Calculated properties

Calculations on NaCdI3 (space group R-3, rhombohedral) ((0001) plane strained biaxially by +2%, remaining dimensions unchanged) with GLLB-SC yield an electron effective mass of 0.37 electron masses.
Calculations on VF5 (space group P4/n, tetragonal) with HSE06+D3 yield a theoretical band gap of 5.31 eV.
With PET-MAD-S 1.6 (machine-learned potential), we obtain for TlAlPo2 (space group I4/mcm, tetragonal) ((001) biaxial strain, ε = +3%) a volume of 36.2 Å³ per atom.
With DD-PBE0, we obtain for Ca2MnS3 (space group P-3m1, trigonal) (remark: not the ground state) a largest spin moment on one atom of 4.462 μB.
Calculations on Sc2IrNi2Pt (space group C2/c, monoclinic) (shear strain of +2.25% between the [001] and [010] directions) with r²SCAN yield a mean distance to the nearest neighbour of 2.580 Å, a shortest distance from Ni to its first shell of neighbours of 2.366 Å and a longest distance from Ni to its first shell of neighbours of 3.058 Å.
With MACE-MPA-0 (machine-learned potential), we obtain for Ge7Si (space group P-4m2, tetragonal) ((001) biaxial strain, ε = -1.6%) a volume of 22.5 Å³ per atom.
With r²SCAN, we obtain for CrCo2PdN (space group P4/mmm, tetragonal) a density of states within about 0.2 eV of the Fermi level of 0.743 states/eV per atom, a spin polarisation near the Fermi level of -14.80 % and a largest spin moment on one atom of 2.774 μB.
With sX-LDA, we obtain for Sr2CaBN3 (space group P4/mmm, tetragonal) a theoretical smallest direct gap of 1.190 eV.